{"formula": "ZnAuCuPd", "sg": "F-43m", "xc": "r2SCAN", "electrons per atom (filled shells, Zn 3d)": 10, "band centre from the Fermi level (filled shells, Zn 3d) [eV]": -7.61}
{"formula": "Rb3Cs2AtO6", "sg": "C2/m", "xc": "r2SCAN + SOC", "valence spin splitting [meV]": 0.00, "valence spin splitting coefficient α [eV Å]": 0.00, "conduction spin splitting [meV]": 0.00, "conduction spin splitting coefficient α [eV Å]": 0.00}
{"formula": "GdNiCuSi2", "sg": "I-4m2", "xc": "r2SCAN", "quadrupole coupling size (Ni) [MHz]": 1.14, "highest NQR line (Ni) [MHz]": 0.571, "field gradient Vzz (Cu) [×10²¹ V/m²]": 0.07, "field gradient's asymmetry (Cu)": 0.00, "quadrupole coupling size (Cu) [MHz]": 0.373, "highest NQR line (Cu) [MHz]": 0.186}
{"formula": "C30H44S4", "sg": "P-1", "xc": "r2SCAN+rVV10", "volume [Å³/atom]": 8.7}